In the lab, WO3 (P21/c) shows a band gap of 2.8 eV (approximate). With HSE06, we obtain for cubic tungsten trioxide a calculated energy gap of 1.64 eV.
Calculations on Ti2ZnMgO6 (C2/c) with SevenNet-l3i5 (machine-learned potential) yield an atomic volume of 13.2 Å³/atom.
With PBEsol, we obtain for AlGa4 (P4/nbm) (remark: doubtful) a mean nearest-neighbor separation of 2.634 Å.
With PET-MAD-S 1.6 (machine-learned potential), we obtain for Li4SnCO6 (C2) (at 16 GPa) an atomic volume of 8.9 Å³/atom.